Crystal; Theory; Remark; Formation energy (against CH4(g), H2O(g) and H2(g)) [eV]
CCHCHCHO adsorbed on Mo(321); rev-vdW-DF2; this method missed its lab check; 2.26